At the transition-state theory on r2SCAN+rVV10 level, tris(acetylacetonato)ruthenium adsorbed on a full inhibitor layer of (dimethylamino)trimethylsilane (bound by SiMe3(NMe2) + H* → SiC3H9* + C2H7N; 2.8 per nm²) on amorphous SiO2 with 4.1 OH per nm² (1.45 nm² cell) (remark: not checked against measurements; crowded by its periodic images; one patch of a glass that a learned potential made; the slab has a lower form; with estimated vibrations) shows a Arrhenius activation energy of molecular desorption (250 °C) of 0.75 eV, a log10 of the prefactor of molecular desorption in s⁻¹ (250 °C) of 19.3, a log10 of the rate constant of molecular desorption in s⁻¹ (150 °C) of 10.4 and a log10 of the rate constant of molecular desorption in s⁻¹ (250 °C) of 12.1.